Simulation summary

rev-vdW-DF2 gives Y(Sc) in LiSc2Ga2 [#127] (1 in 12) (remark: doubtful: it includes the strain energy of another functional's geometry) a substitution energy of -0.03 eV.
LDA predicts that Mo(Ta) in Ta2VC3 [#12] (1 in 10) (remark: doubtful: it includes the strain energy of another functional's geometry) has a substitution energy of 1.40 eV.
PET-MAD-S 1.6 (machine-learned potential) gives Nb substituting for Ta (site 1 of 2) in Ta3Mo2C5 [C2/m] (1 in 9) (remark: doubtful: the cells may differ in a second way, such as a distortion that only some of them made, so their differences needn't come from the stated change) a substitution energy of -0.07 eV.
PBEsol predicts that In(Al) (site 1 of 4) in NaZrAl4 [#6] (1 in 16) has a substitution energy of 0.05 eV.
MACE-MPA-0+D3(BJ) (machine-learned potential) gives Sn substituting for Hf (next to 6 Se) in HfSeS [P-3m1] (1 in 12) a substitution energy of 3.56 eV.
SevenNet-l3i5 (machine-learned potential) gives As substituting for S in PtS [P42/mmc] (under -1% of biaxial strain in the (001) plane, 1 in 16) a substitution energy of 0.73 eV.
SevenNet-l3i5 (machine-learned potential) gives F substituting for O (next to 4 Li and 2 Ti) in LiTiO2 [P4/mmm] (1 in 16) a substitution energy of 0.04 eV.
optB88-vdW gives C(N) in rocksalt HfN [#225] (1 in 16) (remark: doubtful: it includes the strain energy of another functional's geometry) a substitution energy of 1.27 eV.